First-principles data

LDA predicts that a B2 CoAl(110) slab (Pm-3m, cubic) (t_film = 5.9 Å) has a density of states within about 0.2 eV of the Fermi level of 0.808 states/eV per atom. Stillinger-Weber (force field) gives Zn3CdS2SeTe (Cm, monoclinic) a volume of 23.9 Å³/atom. HSE06 predicts that NaLi5MnCl8 (Immm) has a largest spin moment on one atom of 4.492 μB. PBEsol gives the (001) surface of Ti2C (Fd-3m) (4.3 Å film) (remark: doubtful: it includes the strain energy of another functional's geometry) a surface energy of 2.09 J/m2. LDA predicts that the (110) surface of GeSiO4 (C2221) (5.1 Å film) has an electron affinity of 4.81 eV. PBEsol gives a CsCl-type HfOs(110) slab (t_film = 9.1 Å) a density of states within about 0.2 eV of the Fermi level of 0.629 states/eV per atom. GLLB-SC gives the (10-10) surface of wurtzite GaAs (P63mc) (10.3 Å film) a theoretical band gap of 1.78 eV. When bulk GaAs (phase not stated) is measured, the band gap is 1.43 eV (near room temperature). PBE gives a rutile-type RuO2(001) slab (t_film = 15.5 Å) a work function of 4.38 eV. In experiments on RuO2 (tetragonal, P42/mnm), the work function is 5.2 eV.